Simulation summary

gas-phase protolysis Co(tmeda)Cl2 + HN(CH3)2 → Co(N(CH3)2)(tmeda)Cl + HCl, tmeda: tetramethylethylenediamine by ωB97X-D3(BJ) → reacting Co-Cl bond length in reactant 1 2.21 Å, Co–Cl Mayer bond order in the first reactant (reacting bond) 0.85, first reactant's Hirshfeld charge on cobalt 0.26 e, H–N interatomic distance for the bond undergoing reaction in the second reactant 1.01 Å, MBO(H–N) for the reacting bond in the second reactant 0.98